DFT results

Task: estimate the LDA result for rhombohedral NaInS2 (No. 166) ((0001) in-plane biaxial strain of +2.4%, no out-of-plane cell relaxation).
Answer: strain energy 10.82 meV atom⁻¹ and half-trace of the in-plane stress tensor (compression negative) 3.393 GPa

Q: What does SevenNet-0+D3(BJ) (machine-learned potential) give for monoclinic W4Se5Te3 (No. 8) ((100) biaxial strain, ε = +1.6%)?
A: The strain energy is 6.201 meV atom⁻¹ and the half-trace of the in-plane stress tensor (compression negative) is 2.782 GPa.